First-principles data

According to harmonic transition-state theory on RPBE//rev-vdW-DF2, the reaction Mo(PF)F2* → Mo(PF)F* + F* on Mo(110) has a log10(k_1/s⁻¹), forward step, T = 200 °C of 7.9, a log10(k_1/s⁻¹), forward step, T = 300 °C of 8.6, a log10(k_1/s⁻¹), forward step, T = 400 °C of 9.1 and a log10 of the reverse reaction rate per site in s⁻¹ at unit coverages and 300 °C of 8.4.
At the harmonic transition-state theory on RPBE//rev-vdW-DF2 level, bond scission in CH2NC* to give CH2* and CN* on NiSi(010) with a mixed Ni–Si termination (axis convention b < a < c) shows a log10(k_1/s⁻¹), forward step, T = 200 °C of 2.6, a log10(k_1/s⁻¹), forward step, T = 300 °C of 4.6, a log10(k_1/s⁻¹), forward step, T = 400 °C of 6.0 and a log10 of the reverse reaction rate per site in s⁻¹ at unit coverages and 300 °C of -0.8.
According to harmonic transition-state theory on optB88-vdW//rev-vdW-DF2, the bond scission step c-[C(CC)CHCHC(CO)CHCH]* → c-[C(CC)CHCHCCHCH]* + CO* on Ru(10-11) (remark: the same calculation in rev-vdW-DF2 missed its lab check on barriers) has a log10(k_1/s⁻¹), forward step, T = 200 °C of 5.8, a log10(k_1/s⁻¹), forward step, T = 300 °C of 7.4, a log10(k_1/s⁻¹), forward step, T = 400 °C of 8.5 and a log10 of the reverse reaction rate per site in s⁻¹ at unit coverages and 300 °C of 5.5.
At the harmonic transition-state theory on RPBE//rev-vdW-DF2 level, SiCl2I(ads) → SiClI(ads) + Cl(ads) on Si-terminated tetragonal MoSi2(112) (remark: the saddle has no imaginary mode on a rigid slab) shows a log10(k_1/s⁻¹), forward step, T = 200 °C of 7.9, a log10(k_1/s⁻¹), forward step, T = 300 °C of 8.7, a log10(k_1/s⁻¹), forward step, T = 400 °C of 9.3 and a log10 of the reverse reaction rate per site in s⁻¹ at unit coverages and 300 °C of 6.7.
According to harmonic transition-state theory on r2SCAN+rVV10//rev-vdW-DF2, the reaction Al(acac)(CH3)2* → Al(acac)(CH3)* + CH3* on Al/Rh-terminated RhAl(110) (acac: acetylacetonate) (remark: the same calculation in rev-vdW-DF2 missed its lab check on barriers; the saddle has no imaginary mode on a rigid slab; an earlier saddle may be higher) has a log10(k_1/s⁻¹), forward step, T = 200 °C of 11.7, a log10(k_1/s⁻¹), forward step, T = 300 °C of 11.8, a log10(k_1/s⁻¹), forward step, T = 400 °C of 11.9, a log10 of the reverse reaction rate per site in s⁻¹ at unit coverages and 300 °C of 7.3 and a log10 of the reactive uptake coefficient per gas-surface collision at T = 300 °C of 0.0.
At the harmonic transition-state theory on RPBE//rev-vdW-DF2 level, the reaction Rh(MeCp)(chd)* → Rh(cyclo[C(CH2)CHCHCHCH])(chd)* + H* on Rh(211) (chd: 1,3-cyclohexadiene) shows a log10(k_1/s⁻¹), forward step, T = 200 °C of 7.7, a log10(k_1/s⁻¹), forward step, T = 300 °C of 8.6, a log10(k_1/s⁻¹), forward step, T = 400 °C of 9.2 and a log10 of the reactive uptake coefficient per gas-surface collision at T = 300 °C of -9.3.
At the harmonic transition-state theory on optB88-vdW//rev-vdW-DF2 level, P(CH3)3* dissociation into P(CH3)2* and CH3* on Cu(111) (remark: the same calculation in rev-vdW-DF2 missed its lab check on barriers) shows a log10(k_1/s⁻¹), forward step, T = 200 °C of -4.9, a log10(k_1/s⁻¹), forward step, T = 300 °C of -1.8, a log10(k_1/s⁻¹), forward step, T = 400 °C of 0.4, a log10 of the reverse reaction rate per site in s⁻¹ at unit coverages and 300 °C of 5.4 and a log10 of the reactive uptake coefficient per gas-surface collision at T = 300 °C of -5.6.
According to harmonic transition-state theory on optB88-vdW//rev-vdW-DF2, SiI2N(C(CH3)(NCH3))(CH3)* → Me-amd* + SiI2* on Ni-terminated δ-Ni2Si(100) (b < a < c) (Me-amd: N,N'-dimethylacetamidinate) (remark: the same calculation in rev-vdW-DF2 missed its lab check on barriers; the barrier may be too low, as DFT didn't follow the whole path) has a log10(k_1/s⁻¹), forward step, T = 200 °C of 11.0, a log10(k_1/s⁻¹), forward step, T = 300 °C of 11.4 and a log10(k_1/s⁻¹), forward step, T = 400 °C of 11.7.
At the harmonic transition-state theory on optB88-vdW//rev-vdW-DF2 level, the reaction TiHCpCl2* → TiCpCl2* + H* on Al-terminated γ-TiAl(110) (remark: the same calculation in rev-vdW-DF2 missed its lab check on barriers; no saddle was found on the path) shows a log10(k_1/s⁻¹), forward step, T = 200 °C of 12.9, a log10(k_1/s⁻¹), forward step, T = 300 °C of 13.0, a log10(k_1/s⁻¹), forward step, T = 400 °C of 13.1 and a log10 of the reverse reaction rate per site in s⁻¹ at unit coverages and 300 °C of 11.1.
According to harmonic transition-state theory on r2SCAN+rVV10//rev-vdW-DF2, the elementary step I2_ads → 2 I_ads at the Si-terminated CoSi2(111) surface (remark: the same calculation in rev-vdW-DF2 missed its lab check on barriers; the path may rise further; only an estimate, as no saddle converged) has a log10(k_1/s⁻¹), forward step, T = 200 °C of 12.1, a log10(k_1/s⁻¹), forward step, T = 300 °C of 12.2, a log10(k_1/s⁻¹), forward step, T = 400 °C of 12.2, a log10 of the reverse reaction rate per site in s⁻¹ at unit coverages and 300 °C of -5.3 and a log10 of the reactive uptake coefficient per gas-surface collision at T = 300 °C of 0.0.
At the harmonic transition-state theory on r2SCAN+rVV10//rev-vdW-DF2 level, the elementary step CHC* → C2* + H* over the silicon-terminated (021) facet of C49-phase TiSi2 (axis convention a < c < b) (remark: the same calculation in rev-vdW-DF2 missed its lab check on barriers) shows a log10(k_1/s⁻¹), forward step, T = 200 °C of 0.8, a log10(k_1/s⁻¹), forward step, T = 300 °C of 2.9, a log10(k_1/s⁻¹), forward step, T = 400 °C of 4.5 and a log10 of the reverse reaction rate per site in s⁻¹ at unit coverages and 300 °C of 4.5.
At the harmonic transition-state theory on r2SCAN+rVV10//rev-vdW-DF2 level, the reaction Ru(C2H4)Cl(CO)3* → RuCl(CO)3* + C2H4* on Al-terminated RuAl(100) (remark: the same calculation in rev-vdW-DF2 missed its lab check on barriers; further bonds break past the saddle) shows a log10(k_1/s⁻¹), forward step, T = 200 °C of 4.6, a log10(k_1/s⁻¹), forward step, T = 300 °C of 6.3, a log10(k_1/s⁻¹), forward step, T = 400 °C of 7.5 and a log10 of the reverse reaction rate per site in s⁻¹ at unit coverages and 300 °C of -0.3.
According to harmonic transition-state theory on optB88-vdW//rev-vdW-DF2, the reaction NO* → N* + O* on Sc/Si-terminated ScSi(010) (axes c < a < b) (remark: the same calculation in rev-vdW-DF2 missed its lab check on barriers) has a log10(k_1/s⁻¹), forward step, T = 200 °C of 13.0, a log10(k_1/s⁻¹), forward step, T = 300 °C of 13.0 and a log10(k_1/s⁻¹), forward step, T = 400 °C of 13.0.
According to harmonic transition-state theory on RPBE//rev-vdW-DF2, splitting of chemisorbed Al(C2H5)3I into adsorbed Al(C2H5)3 and an iodine adatom on Al-terminated Al3Ti(110) (remark: only an estimate, as no saddle converged; a reactant or product has no intact minimum) has a log10(k_1/s⁻¹), forward step, T = 200 °C of 10.4, a log10(k_1/s⁻¹), forward step, T = 300 °C of 10.9 and a log10(k_1/s⁻¹), forward step, T = 400 °C of 11.3.